First-principles data

HSE predicts that ordered Sr$_{0.5}$Ca$_{0.5}$Cd [Fm-3m, cubic] has a formation energy of -0.31 eV/atom. WC predicts that Ta$_2$Ba$_2$O$_7$ [Imma, orthorhombic] (remark: doubtful: it includes the strain energy of another functional's geometry) has a formation energy of -3.19 eV/atom.